Calculated properties

When Au substituting for Pt (site 2 of 2) in PtSi3As2 (P1) (1 in 6) is calculated with PET-OMAD-S (machine-learned potential), the ΔE<sub>sub</sub> is 1.95 eV. We ran r2SCAN+SOC on Yb<sub>Ca</sub> (site 1 of 2) in Ca<sub>2</sub>InGaN<sub>2</sub> (P4mm) (1 in 8) (remark: doubtful: it includes the strain energy of another functional's geometry) and found that its ΔE<sub>sub</sub> is -0.89 eV.